Simulation summary

crystal & space group & system & method & remark & result \\
\hline
Hf4AlP & I422 & - & DFT-PBEsol & - & lowest optical phonon at the zone centre (negative if imaginary) 96.98 cm⁻¹ \\
SrIn2SnO6 & - & slab model of the (11-20) surface, ca. 11 Å thick, in the ordered crystal's own setting, outermost O sites occupied by S & WC & - & electron affinity 4.7 eV \\
AsSCl & P3m1 & - & rVV10 & - & bulk modulus 33 GPa \\
TiMoN2 & P-3m1 & (10-10) face, d_slab = 9.8 Å & DFT-PBEsol & - & density of states within about 0.2 eV of the Fermi level 0.468 states/eV per atom \\
CaCoNiSi2 & I-4m2 & - & DFT-HSE06 & - & density of states within about 0.4 eV of the Fermi level 0.440 states/eV per atom \\
Y3AuAl3Si2 & P-62m & (10-10) face, d_slab = 6.0 Å & DFT (LDA) & - & density of states within about 0.2 eV of the Fermi level 0.313 states/eV per atom \\
Hf3AuCu2Zn3 & P31m & - & DFT-PBEsol & - & density of states within about 0.4 eV of the Fermi level 0.596 states/eV per atom \\
Y2MnAsO8 & I-4m2 & (100) face, d_slab = 7.1 Å & DFT-PBEsol & - & ionization potential 5.8 eV \\
Pb2CdO2Cl2 & C2/m & ultrathin sheet, 2-layer slab & r²SCAN+rVV10 & - & hole mass (harmonic mean over directions) 1.735 m_e \\
La2AsTe & P4/mmm & (110) face, d_slab = 6.3 Å & AM05 & - & work function 2.9 eV \\
K4OBr2 & I4/mmm & (100) surface, 7.7 Å film & PBEsol+D3 & - & ionization potential 2.2 eV \\
TaWSe4 & Pmma & ultrathin sheet, 2-layer slab & rVV10 & - & cleavage energy 0.5 J/m2 \\
BaCu2O4 & I41/a & neutral O vacancy, 28-atom cell & DFT-HSE06 & - & calculated widest gap near the Fermi level 0.626 eV; calculated gap between filled and empty levels 0.626 eV \\
La3Al5SnO14 & P321 & - & EV93 & doubtful & electron effective mass 1.17 m_e \\
Ca2MnSbO6 & C2/m & neutral Ca antisite on the Sb site (CaSb), supercell size: 40 atoms & AM05 & not the ground state & net spin moment of the cell 13 μB; largest spin moment on one atom 2.964 μB \\
CdZn4Se2Te3 & Cm & (010) face, d_slab = 4.2 Å & DFT-r2SCAN & - & ionization potential 5.8 eV \\
Ba3Ca & P4/mmm & neutral Ba antisite on the Ca site (BaCa), supercell size: 32 atoms & SG4 & - & density of states within about 0.4 eV of the Fermi level 1.524 states/eV per atom \\
Sc3SiC & Pm-3m & - & DFT-r2SCAN & - & density of states within about 0.4 eV of the Fermi level 0.424 states/eV per atom \\
AgZn2AlO4 & I-42m & - & DFT-PBEsol & - & calculated widest gap near the Fermi level 0.213 eV; calculated gap between filled and empty levels 0.213 eV \\
Na6Ca3Ge3Se2Br16 & P1 & pair in the close arrangement & DFT-PBEsol & - & interaction energy of the pair (negative for attraction) -1.034 eV \\
rock-salt BaO & Fm-3m & Si substituting for O, 6.25% Si & r²SCAN+D3(BJ)-ATM & - & net spin moment of the cell 2 μB; largest spin moment on one atom 1.068 μB \\
Ca2Mg2CuP3 & P63/mmc & neutral P-on-Cu antisite, 48-atom cell, from the pure elements & PBEsol+D3(BJ) & doubtful: it includes the strain energy of another functional's geometry & formation energy 0.8 eV \\
Ag3Sn & Pm-3m & Cd substitutional on Ag (CdAg), 1 out of 24 & DFT-PBEsol & - & density of states within about 0.4 eV of the Fermi level 0.299 states/eV per atom \\
Ca8As5Se & I-4 & neutral Ca vacancy (VCa) (site 1 of 2), 28-atom host supercell, chemical potentials taken from the elemental phases & BLYP & doubtful: it includes the strain energy of another functional's geometry & formation energy 3.2 eV \\
CrFeCo2 & I-4m2 & neutral Cr antisite on the Fe site (CrFe), supercell size: 32 atoms & DFT-PBEsol & doubtful & mean outward shift of the defect site's first shell of neighbours 0.006 Å; largest shift of a host atom 0.039 Å \\
In3GaAs2Sb2 & Amm2 & - & DFT-HSE06 & - & calculated gap between filled and empty levels 0.000 eV \\
CuZn2Al & I4/mmm & - & DFT-HSE06 & - & calculated band gap 0.0 eV \\
D024 TiPt3 & - & vanadium substitutional on Ti (site 2 of 2), 1 out of 8 & DFT-r2SCAN & - & lattice constant a 5.548 Å; lattice constant c 9.033 Å; mean distance from the doped site to its 12 nearest neighbours 2.774 Å; change in volume per atom -0.162 % \\
IrCo & R3m & Ru substitutional on Co (RuCo) (site 4 of 4), Ru doping level: 25% & PBEsol+DMFT & not the ground state & largest lasting moment of a d shell in the paramagnet 0.839 μB; largest instantaneous moment of a d shell 1.655 μB \\
YAl & Pm-3m & (110) surface, 10.1 Å film & HSEsol & - & calculated band gap 0.0 eV \\
PdAgO2 & C2/m & (100) face, d_slab = 17.2 Å & DFT-PBEsol & - & electron affinity 4.2 eV \\
YCo2P2 & P4/nmm & - & DFT-PBEsol & - & lowest optical phonon at the zone centre (negative if imaginary) 131.5 cm⁻¹ \\